crystal & space group & system & method & remark & result \\
\hline
CHf2N & R-3m & - & DFT-PBE & - & D(E) averaged from about 0.4 eV below to about 0.4 eV above EF 0.210 states/eV per atom \\
Fe3Ni4Pd2Pt3 & Pmm2 & Ni-site Mn (site 4 of 4), 12.5% Mn & DFT-PBE & - & D(E) averaged from about 0.4 eV below to about 0.4 eV above EF 0.987 states/eV per atom; degree of spin polarisation around EF -47.78 %; net spin magnetization integrated over the cell 30.31 μB; maximum local spin moment 3.483 μB \\
fcc nickel & - & substitutional Zn, 1 in 27 & WC & - & D(E) averaged from about 0.4 eV below to about 0.4 eV above EF 1.499 states/eV per atom; degree of spin polarisation around EF -67.94 %; net spin magnetization integrated over the cell 16.14 μB; maximum local spin moment 0.707 μB \\
Co2Fe3Ni2W & Cmm2 & - & DFT (LDA) & - & D(E) averaged from about 0.4 eV below to about 0.4 eV above EF 1.173 states/eV per atom; degree of spin polarisation around EF -1.01 %; maximum local spin moment 1.979 μB \\
D022 niobium trialuminide & I4/mmm & Nb-site Mn, 20% Mn & DFT-PBEsol & - & D(E) averaged from about 0.4 eV below to about 0.4 eV above EF 0.190 states/eV per atom; degree of spin polarisation around EF 6.47 %; net spin magnetization integrated over the cell 1.958 μB; maximum local spin moment 2.098 μB \\
AgCu2Pd3Sn2 & Pm & - & TPSS & - & D(E) averaged from about 0.4 eV below to about 0.4 eV above EF 0.375 states/eV per atom \\
GeSi3W2 & Amm2 & - & DFT-PBEsol & - & D(E) averaged from about 0.4 eV below to about 0.4 eV above EF 0.172 states/eV per atom \\
CGe2Si3 & P3m1 & neutral C-on-Ge antisite (site 2 of 2), 24-atom cell & DFT (r2SCAN) & - & D(E) averaged from about 0.4 eV below to about 0.4 eV above EF 0.108 states/eV per atom \\
CdPPt5 & P4/mmm & - & DFT-PBE & - & D(E) averaged from about 0.4 eV below to about 0.4 eV above EF 0.407 states/eV per atom \\
AgIn2Li2 & R3m & neutral Li vacancy (8-fold site), 35-atom cell & DFT (r2SCAN) & - & D(E) averaged from about 0.4 eV below to about 0.4 eV above EF 0.226 states/eV per atom \\
CInMgZr & P-6m2 & C-site O, 1 in 8 & DFT (r2SCAN) & - & D(E) averaged from about 0.4 eV below to about 0.4 eV above EF 0.266 states/eV per atom \\
rock-salt indium(II) selenide & - & - & PBE+D3(BJ) & - & D(E) averaged from about 0.4 eV below to about 0.4 eV above EF 0.432 states/eV per atom \\
Al4CuIr & R-3m & - & DFT-PBE & - & D(E) averaged from about 0.4 eV below to about 0.4 eV above EF 0.369 states/eV per atom \\
Al6LaY & P-6m2 & - & DFT-PBEsol & - & D(E) averaged from about 0.4 eV below to about 0.4 eV above EF 0.338 states/eV per atom; Hill shear modulus 44.08 GPa; modulus of elasticity (Hill average) 109.6 GPa; maximum phonon frequency at Γ (simulation cell) 325.5 cm⁻¹; YAl3–LaAl3 mixing energy (P63/mmc endmembers as reference) 11.57 meV/atom; Voigt-Reuss-Hill Poisson ratio ν_VRH 0.243 \\
Mo2Nb & P-3m1 & neutral Mo-on-Nb antisite, 27-atom cell & DFT (r2SCAN) & - & D(E) averaged from about 0.4 eV below to about 0.4 eV above EF 0.531 states/eV per atom \\
alpha-tin(II) oxide & P4/nmm & O-site N, 1 in 16 & PBE+D3(BJ) & - & D(E) averaged from about 0.4 eV below to about 0.4 eV above EF 0.096 states/eV per atom \\
HfS2Se2Sn & - & isolated sheet & DFT-PBE & doubtful & D(E) averaged from about 0.4 eV below to about 0.4 eV above EF 0.136 states/eV per atom \\
titanium diantimonide (TiSb2) & I4/mcm & Sb-site Sn, 1 in 16 & LAK & doubtful: the average over energy may be far from the value at the Fermi level itself, and can even change the other way & D(E) averaged from about 0.4 eV below to about 0.4 eV above EF 0.389 states/eV per atom \\
AlBBiPd6 & P-6 & - & DFT (r2SCAN) & - & D(E) averaged from about 0.4 eV below to about 0.4 eV above EF 0.333 states/eV per atom \\
TiTaWN3 & P3m1 & neutral N vacancy (next to 3 Ti and 3 W), 24-atom cell & DFT-PBEsol & - & D(E) averaged from about 0.4 eV below to about 0.4 eV above EF 0.430 states/eV per atom \\
Ge2NiPd2Ru & P-4m2 & Pd-site Fe, 1 in 8 & DFT-PBE & - & D(E) averaged from about 0.4 eV below to about 0.4 eV above EF 0.659 states/eV per atom; degree of spin polarisation around EF -16.78 %; net spin magnetization integrated over the cell 4.302 μB; maximum local spin moment 2.877 μB \\
Co2NiSi6 & P-3m1 & Co-site Fe, 1 in 8 & DFT (LDA) & - & D(E) averaged from about 0.4 eV below to about 0.4 eV above EF 0.269 states/eV per atom \\
Hf3N4Zr & Pm-3m & Zr-site Sn, 1 in 4 & DFT (LDA) & - & D(E) averaged from about 0.4 eV below to about 0.4 eV above EF 0.316 states/eV per atom \\
IrCoCu2Al4 & Cmm2 & neutral Co vacancy, 32-atom cell & DFT (r2SCAN) & - & D(E) averaged from about 0.4 eV below to about 0.4 eV above EF 0.171 states/eV per atom \\